First-principles data

At the DFT (PBEsol) level, Zn2CdMg2Se5 in R3m, rhombohedral ((0001) plane strained biaxially by +1.5%) (remark: doubtful) shows a static dielectric constant of 9.6.